Simulation summary

With r2SCAN+rVV10 with HSE06 band edges, we obtain for hexagonal Ta2AlC (0001) on top of GaSe (0001) (P6_3/mmc) (remark: this method failed a lab check: a barrier's change between two metals on one substrate) a φ_Bn of 1.39 eV and a φ_Bp of 0.407 eV.
Calculations on Pd(111) on NaCl(110) (rock salt structure) with r2SCAN+rVV10 yield an interface spacing of 2.52 Å.
With r2SCAN+rVV10 with HSE06 band edges, we obtain for hexagonal WN (10-12) on top of tetragonal SrO2 (001) (remark: this method failed a lab check: a barrier's change between two metals on one substrate) a φ_Bn of 3.51 eV and a φ_Bp of 1.19 eV.
Calculations on Fm-3m Pt(111) on R-3 La4Ti3O12(0001) with r2SCAN+rVV10 with HSE06 band edges (remark: this method failed a lab check: a barrier's change between two metals on one substrate) yield a φ_Bn of 1.36 eV and a φ_Bp of 3.14 eV.